DFT results

Compound & Space group & System & Theory & Remark & Result \\
\hline
slab model of the monoclinic ZrO$_{2}$ (110) surface (P21/c, free-standing, 8 cation layers) & - & at +1.5% biaxial strain, bare & r2SCAN+rVV10 & not checked against measurements & in-plane stress along the cell's 5.37 Å edge (of the equally strained bulk crystal, positive if tensile) 3.51 GPa; in-plane stress perpendicular to the cell's 5.37 Å edge (of the equally strained bulk crystal, positive if tensile) 5.79 GPa; in-plane shear stress magnitude along the cell's 5.37 Å edge (of the equally strained bulk crystal) 0.03 GPa; surface stress along the cell's 5.37 Å edge (positive if tensile) -1.46 N/m; surface stress perpendicular to the cell's 5.37 Å edge (positive if tensile) 1.44 N/m; magnitude of the shear surface stress along the cell's 5.37 Å edge 0.13 N/m \\
amorphous In-Ga-Zn oxide (In:Ga:Zn = 1:3:6) & - & O atom (bonded to 1 Ga and 2 Zn; 3.16 Å from the defect) at an O vacancy (charge +2; the missing O was bonded to 1 In and 2 Zn; nearest metals In at 2.3 Å, Zn at 2.6 Å, Zn at 2.9 Å, Zn at 2.9 Å and Zn at 3.1 Å) & DFT-r2SCAN & not checked against measurements; a learned potential made the glass; without the cell's charged background, about 0.2 eV higher per unit of positive charge; with the core hole its sign may differ & initial-state O 1s binding-energy shift (relative to its element's mean in the defect-free film) -0.14 eV; initial-state O 1s binding-energy shift (relative to the same atom without the defect) 0.12 eV \\
TiBr$_{4}$ adsorbate on the clean (111) surface of iridium & - & coverage 0.98 per nm², intact & vdW-DF2 & - & shortest bond from adsorbate Ti to surface Ir 2.38 Å \\
gaseous gallium triiodide (GaI3) & - & Ga atom (bonded to 3 I), isolated molecule & r2SCAN on r2SCAN+rVV10 geometries & - & Bader charge of Ga (ground state) 0.99 e; Bader charge of Ga (with the core hole, counting its charge) 1.00 e \\
the reaction CNHC* → CNC* + H* on Ni(111) & - & - & RPBE//rev-vdW-DF2 & - & activation barrier from the adsorbed reactant 1.32 eV \\
Mn at the (10-13)[1-210] symmetric tilt grain boundary in hcp Ru & - & one solute atom per 0.67 nm² & DFT-r2SCAN & this method missed its lab check & segregation energy from a substitutional site in bulk Ru (negative if bound) (most stable site) -0.32 eV \\
amorphous Al$_{2}$O$_{3}$ surface bearing 7.2 OH groups per nm² & - & chlorotrimethylsilane adsorbed, 1.11 nm² cell, gas at 10 Pa & transition-state theory on HSE06-D3(BJ)//r2SCAN+rVV10 & not checked against measurements; one patch of a glass that a learned potential made; the slab has a lower form & log10 of the equilibrium fractional coverage by the intact molecule, ignoring reactions (250 °C) -5.0 \\
gaseous (SiMe2OMe)2O & - & name: 1,3-dimethoxytetramethyldisiloxane & B2GP-PLYP-D3(BJ)//ωB97X-D3(BJ) & not checked against measurements; the ion is at best metastable & adiabatic electron affinity (the anion is in loosely held pieces) -0.34 eV; anion vertical detachment energy (the anion is in loosely held pieces) 4.26 eV \\
Ge(100)-(2×1), with one OH and one H on each dimer, and every OH on the same side of the row & - & gain peak (mostly the symmetric C-H stretch of CH3 bonded to Si) in the infrared difference spectrum (after less before, reacting groups only, field normal to the surface, 20 cm-1 line width) of the step O-H* + SiMe3(NMe2) → O-SiMe3* + HNMe2, 1.3 nm² cell & r2SCAN+rVV10 & the product may have lower forms & harmonic wavenumber 3013 cm-1 \\
SiHN(CH$_{3}$)$_{2}$(ads) → SiN(CH$_{3}$)$_{2}$(ads) + H(ads) on the W(110) surface & - & - & harmonic transition-state theory on RPBE//rev-vdW-DF2 & - & log10 of the backward rate constant in s⁻¹ (300 °C, per site at unit coverages) 2.9 \\
S–Os pair (neutral atoms, isolated) & - & lowest electronic state found, head-on collision, by centre-of-mass energy & scalar-relativistic LDA & not checked against measurements & distance of closest approach (at 300 eV) 0.817 Å; distance of closest approach (at 1000 eV) 0.585 Å; distance of closest approach (at 3000 eV) 0.4133 Å \\
the gas-phase reaction AlH3(NH2Me) → AlH3 + MeNH2 & - & - & a collision-limit estimate on r2SCAN-D4//PBE0-D3(BJ) & not checked against measurements & log10 of an upper bound on the high-pressure rate constant in s⁻¹ (200 °C) 2.5; log10 of an upper bound on the high-pressure rate constant in s⁻¹ (300 °C) 5.0; log10 of an upper bound on the high-pressure rate constant in s⁻¹ (400 °C) 6.8 \\
short-circuited Ti/wz-Al$_{0.67}$Sc$_{0.33}$N/Ti heterostructure with all layers (0001)-oriented & - & 8 cation planes thick, ordered alloy with zigzag chains of the rarer cation, hcp Ti strained to fit the film, single domain, planes counted from the interface that the polarization points away from & r2SCAN+rVV10 & not checked against measurements; an electrode reconstructed; an interface reacted & out-of-plane polar cation-anion offset in cation plane 7 0.57 Å; out-of-plane polar cation-anion offset in cation plane 8 -2.29 Å \\
dissociation of BHN(C(CH$_{3}$)(NCH$_{3}$))(CH$_{3}$)* into BN(C(CH$_{3}$)(NCH$_{3}$))(CH$_{3}$)* and H* on Co(0001) & - & - & rev-vdW-DF2 & - & B-H distance in the transition state (breaking bond) 1.71 Å; magnitude of the transition state's imaginary frequency (rigid slab) 449 cm-1; net Bader charge on the adsorbate in the transition state -0.16 e \\
Pd3Tl2Se2 & R-3m & r2SCAN structure & LAK & - & ballistic conductance per area (across the (0001) plane) 0.307 ×10¹⁵ S/m²; ballistic conductance per area (across the (10-10) plane) 0.322 ×10¹⁵ S/m²; ballistic conductance per area (across the (11-20) plane) 0.325 ×10¹⁵ S/m²; ballistic conductance per area (across the (10-11) plane) 0.306 ×10¹⁵ S/m² \\
wurtzite GaN co-doped with Mg (8.33% of cation sites) and Si (8.33% of cation sites) & - & stress-free, one quasi-random Ga40Mg4Si4N48 cell, uniform polarization reversal through the layered hexagonal structure & DFT-r2SCAN & the same calculation in r2SCAN+rVV10 missed its lab check; real films switch at far lower fields & intrinsic coercive field from the path's steepest slope (forward) 41.7 MV/cm; intrinsic coercive field from the path's steepest slope (backward) 43.1 MV/cm \\
YRuSi & Pnma & r2SCAN structure, axes b < a < c & DFT-HSE06 & - & ballistic conductance per area (across the (111) plane) 0.449 ×10¹⁵ S/m² \\
antiparallel MoS$_{2}$/WS$_{2}$ van der Waals bilayer with stacking sequence AbA/CbC (bottom layer first) & - & sites lettered from the bottom, anions in capitals, strained to a common lattice, doped by two symmetric gates, carriers at 300 K, atoms held fixed, steps are vacuum above minus below, each extrapolated to the plane midway between the outermost atoms & DFT (LDA) & the same calculation in r2SCAN+rVV10 missed its lab check & electrostatic potential step with 3×10¹³ holes per cm² 66.1 mV; electrostatic potential step with 1×10¹³ holes per cm² 48.2 mV; electrostatic potential step with 0.3×10¹³ holes per cm² 40.9 mV; electrostatic potential step with no carriers 37.6 mV; electrostatic potential step with 0.3×10¹³ electrons per cm² 52.7 mV; electrostatic potential step with 1×10¹³ electrons per cm² 82.1 mV \\
Ge dangling bond with three Ge back-bonds in the near-interface region of Ge(001) covered by GeO$_{2}$ & - & 0.9 Å into the Ge from interface 1, total charge 0, reaction: Ge-H + H′2 → Ge-H′ + HH′ & DFT-r2SCAN & one path at one site in one model; not checked against measurements & forward barrier 2.88 eV; reverse barrier 2.90 eV; reaction energy (final less initial state) -0.03 eV \\
gaseous NbFCl⁻ & - & triplet, anion of: chlorofluoroniobium & B2GP-PLYP-D3(BJ)//ωB97X-D3(BJ) & a ground state's spin is unsure & electronic energy of the quintet relative to the triplet 0.31 eV \\
MgF2(110) & - & reaction Mg* + F* + Si(CH3)3(OCH3)(g) → Mg(OCH3)* + SiF(CH3)3(g) at a top Mg atom (originally bonded to 5 F), 1.58 nm² cell & RPBE//r2SCAN+rVV10 & not checked against measurements & reaction energy of the ligand's uptake 0.32 eV \\
amorphous indium gallium zinc oxide with an atomic ratio of In:Ga:Zn = 1:1:4 & - & Zn atom (with a share of the trapped electrons; neighbours O at 1.96 and 1.97 Å; nearest metal Zn at 2.42 Å; 1.66 Å from the defect) at an O vacancy holding one H (charge -1; as H on metal; the missing O was bonded to 4 Zn; nearest metals Zn at 1.5 Å, Zn at 1.7 Å, In at 2.1 Å, Zn at 2.7 Å and Zn at 3.3 Å) & HSE06 on r2SCAN geometries & such values missed their lab check; a learned potential made the glass; it may ionize in a larger cell; metals trap two of the electrons, and in HSE06 such forms are almost never as stable as charge +1 & quadrupole coupling C_Q of ⁶⁷Zn 38.8 MHz; field-gradient asymmetry η 0.35 \\
antiferrodistortive SrTiO$_{3}$ & - & Al$_\text{Ti}$, charge +1, spin 1, about C1 symmetry, nucleus: Ti with 6 O at 1.84 to 2.14 Å, 2.14 Å from the atom with the most spin, mean of 2 alike & r2SCAN on HSE06 geometries & some of the distortion may be the host's own & quadrupole coupling eQVzz/h of ⁴⁷Ti 11.2 MHz; net spin on the atom (in its Voronoi cell) -0.020 electrons \\
the gas-phase ion-pair formation e⁻ + MoCl(NH2) → MoCl⁺ + NH2⁻ + e⁻ & - & - & PBE0-D3(BJ)//ωB97X-D3(BJ) & not checked against measurements & thermochemical threshold energy at 0 K 10.91 eV \\
CHNH$_{2}$ dissociation into NH$_{2}$ and CH on the Si-terminated (011) surface of PtSi (lattice axes b < a < c) & - & - & RPBE//rev-vdW-DF2 & not checked against measurements; the surface itself rearranges & reaction energy (each species adsorbed separately) -0.05 eV \\
the reaction CH2* → CH* + H* on Si-terminated TiSi(210) (axes b < c < a) & - & - & r2SCAN+rVV10//rev-vdW-DF2 & not checked against measurements & reaction energy (each species adsorbed separately) 0.30 eV \\
antipolar orthorhombic (Pbca) HfO2 with Mg on 6.25% of the cation sites and compensating vacancies on 3.12% of the O sites & - & stress-free, one quasi-random Hf30Mg2O62 cell & DFT (LDA) & not checked against measurements & energy relative to the polar Pca21 phase -10.9 meV per formula unit \\
the reaction SiH2Cl2* → SiHCl2* + H* on Si-terminated NiSi2(111) & - & - & rev-vdW-DF2 & this method missed its lab check & activation barrier from the adsorbed reactant 0.50 eV; energy of the transition state relative to the gas-phase reactant 0.14 eV \\
ZrO$_{2}$ with the monoclinic P21/c structure and 6.25% cationic substitution by Ti & - & clamped to the polar phase's (001) plane at -2% biaxial strain, in its own lowest orientation, one quasi-random Zr30Ti2O64 cell & DFT-r2SCAN & not checked against measurements & energy relative to the polar Pca21 film -45.5 meV per formula unit \\
diamond cubic Si & Fd$\bar{3}$m & H$_\text{i}$, charge 0, spin 1/2, about D3d symmetry, nucleus: Si with 4 Si at 2.35 to 2.36 Å, 4.15 Å from the atom with the most spin, mean of 6 alike & PBEsol on HSE06 geometries & this charge is never the stable one; probably depends on the cell's size & net spin on the atom (in its Voronoi cell) 0.004 electrons \\
clean Si(001)-2×1, strained by +1.5% in its plane & - & reaction Ga (adatom) + Si (top layer) → Ga (top layer) + Si (adatom) (an adatom's exchange into the top layer), 2.44 nm² cell & HSE06-D3(BJ)//r2SCAN+rVV10 & not checked against measurements; a bare dimer is flat rather than buckled in some state; its electronic state is in doubt; on this stretched face a flat dimer may be lower & activation barrier 1.25 eV; reverse barrier 0.75 eV; overall barrier (largest rise from any state to a later one) 1.42 eV \\
the gas-phase dissociative electron attachment e⁻ + TaCl4(OAc) → TaCl3(OAc)⁻ + Cl & - & - & r2SCAN-D4//ωB97X-D3(BJ) & not checked against measurements; a ground state's spin is unsure & thermochemical threshold energy at 0 K 2.60 eV \\